DFT results

HSE06-D3(BJ)//r2SCAN+rVV10 predicts that a neutral Ga atom on Si's site in adsorbate-free Si(001)-(2×1) strained biaxially by −3.0% in the surface plane (2.22 nm² surface cell) (remark: r2SCAN+rVV10 missed its lab check; its electronic state is in doubt; may include the trapping of the dopant's carrier) has a segregation energy from the ninth atomic layer to the sixth atomic layer (negative if favourable) of -0.04 eV.

rev-vdW-DF2//r2SCAN+rVV10 gives a neutral Al atom on Ge's site in chlorine-terminated Ge(001)-2×1 surface (1.28 nm² surface cell) (remark: r2SCAN+rVV10 missed its lab check) a segregation energy from the ninth atomic layer to the sixth atomic layer (negative if favourable) of 0.00 eV and a segregation energy from the ninth atomic layer to the top atomic layer, with that site's Cl gone to the gas as ½ Cl2 (negative if favourable) of 1.87 eV.